Computed values

Q: What does ωB97X-D3(BJ) give for gaseous YH(OiPr)2 (name: hydridodiisopropoxoyttrium)?
A: The Hirshfeld charge on the Y atom is 0.86 e, the Hirshfeld charge on the lone H on the central Y is -0.28 e and the Hirshfeld charge on each isopropoxo ligand is -0.29 e.